xenotime YbPO₄ (at a temperature of 600 K) was studied in r2SCAN, where its upper cut-off frequency enclosing 50% of the integrated spectral thermal conductivity κ(ω) for 100 nm grains equals 79 cm⁻¹ and its upper cut-off frequency enclosing 90% of the integrated spectral thermal conductivity κ(ω) for 100 nm grains equals 317 cm⁻¹.